When Ta5Cr4 (No. 139) (-1% biaxial strain in the (110) plane) is calculated with r2SCAN meta-GGA, the lattice parameter a is 9.378 Å, the lattice parameter c is 3.063 Å, the crystallographic density Dx is 13.72 g/cm³, the mean distance to the closest neighbouring atom is 2.600 Å, the shortest Cr–neighbor distance in the first coordination shell is 2.557 Å and the longest Cr–X distance (X = first-shell neighbor) is 3.217 Å.
We ran HSE06 hybrid DFT on Co2NiAl (P4/mmm) and found that its lowest optical phonon frequency at Γ (imaginary shown as negative) is 173.7 cm-1.
When Ca4Al2Ge2AsP (No. 6) (on the lattice of Sr4Al2Ge2AsP) is calculated with mTASK, the lowest photon energy hν with α ≥ 10 μm⁻¹ is 1.517 eV, the power reflection coefficient at 589 nm is 24.71 %, the real refractive index (589 nm) is 2.770, the real refractive index (193 nm) is 1.657 and the imaginary refractive index (193 nm) is 1.932.
When BaCoS2O8 (No. 148) is calculated with MACE-MPA-0 (machine-learned potential), the volume per atom is 13.4 Å3/atom.